Task: estimate the r2SCAN, with independent particles result for Y<sub>3</sub>HfN<sub>4</sub> [C2/m].
Answer: Im(ñ) of the film at 365 nm 0.87 and n (film, λ = 365 nm) 2.64

Task: estimate the r2SCAN, with independent particles result for CsBaBi<sub>2</sub> [P4/mmm].
Answer: Im(ñ) of the film at 365 nm 1.57 and n (film, λ = 365 nm) 2.63

Task: estimate the r2SCAN+rVV10, with independent particles result for CaRh6Sn4 [P-6m2].
Answer: Im(ñ) of the film at 365 nm 2.26 and n (film, λ = 365 nm) 2.13

Task: estimate the r2SCAN+rVV10, with independent particles result for Cu<sub>2</sub>GeTe<sub>2</sub>Se [Imm2].
Answer: Im(ñ) of the film at 365 nm 1.54 and n (film, λ = 365 nm) 3.04

Q: What does r2SCAN, with independent particles give for FeCo<sub>4</sub>Al [C2/m]?
A: The Im(ñ) of the film at 365 nm is 2.94 and the n (film, λ = 365 nm) is 2.34.

Q: What does r2SCAN, with independent particles give for HfTa<sub>3</sub>C<sub>2</sub> [P-3m1]?
A: The Im(ñ) of the film at 365 nm is 2.41 and the n (film, λ = 365 nm) is 2.91.

Task: estimate the r2SCAN, with independent particles result for Co [Fm-3m].
Answer: Im(ñ) of the film at 365 nm 3.49 and n (film, λ = 365 nm) 2.34

Task: estimate the r2SCAN, with independent particles result for Dy<sub>2</sub>Y<sub>2</sub>Ir<sub>3</sub> [I2<sub>1</sub>3].
Answer: Im(ñ) of the film at 365 nm 3.30 and n (film, λ = 365 nm) 2.31